Simulation summary

Crystal & Symmetry & Case & Method & Remark & Calculated VBM–CBM gap [eV] \\
\hline
B2S2O9 & C2 & - & r²SCAN & - & 7.8 \\
Pt5InGe & P4/mmm & - & HSE06 & - & 0.0 \\
Hf-Au compound HfAu4 & I4/m & on the lattice of TiAu4 & LDA & - & 0.0 \\
PbAl2SnO6 & P4/mmm & on the lattice of BaAl2SnO6 & PBEsol & - & 0.0 \\
Ca4Sn2S3O5 & Pm & +0.5% biaxial strain in the (001) plane & PBEsol & - & 0.8 \\
gallium aluminum telluride (GaAlTe2) & I4/mcm & - & r²SCAN & - & 0.6 \\
Sn3Br2I4 & P-3m1 & at 4 GPa & evGW0@PBEsol & - & 2.0 \\
Ta-V-Fe compound Ta4VFe5 & P4/mmm & - & WC & doubtful & 0.0 \\
Sr4ZnCdGe4O2S12 & P-4 & - & HSE06 & - & 3.7 \\
Ca-Tl-Bi compound CaTl2Bi2 & P63/mmc & - & WC & - & 0.0 \\
mercury(I) fluoride (HgF) & I4/mmm & at 1 GPa & rev-vdW-DF2 & doubtful: two programs disagree under rev-vdW-DF2 & 1.4 \\
TaW3S5Te3 & P3m1 & - & r2SCAN+D3(BJ) & - & 0.0 \\
Fe-Co-Ni compound Fe2CoNi & P4/mmm & - & PBEsol & - & 0.0 \\
Ti-Fe-Zn compound TiFe4Zn & F-43m & +1.6% biaxial strain in the (110) plane & PBEsol & doubtful & 0.0 \\
Al3GaPAs3 & Cm & - & HSE06 & - & 2.1 \\
C7H6N4Te & P-1 & - & PBE0 & - & 3.0 \\
Hg4STe3 & P3m1 & - & WC & - & 0.0 \\
In7P3As3Sb & Imm2 & +1.12% shear strain between [100] and [001] & r²SCAN & - & 0.2 \\
TiMnO3 & R3c & - & r²SCAN & - & 1.6 \\
C7H8N4Te & P21 & - & rev-vdW-DF2 & - & 1.5 \\
zirconium vanadium nickel silicide (Zr2VNi4Si4) & Imm2 & - & PBEsol & - & 0.0 \\
carbon dioxide (CO2) & P42/mnm & at 3 GPa & rVV10 & - & 6.3 \\
RbAsS3 & Immm & on the lattice of CsAsS3 & M06-SX & - & 3.0 \\
palladium telluride (Pd3Te2) & Cmcm & - & BEEF-vdW & - & 0.0 \\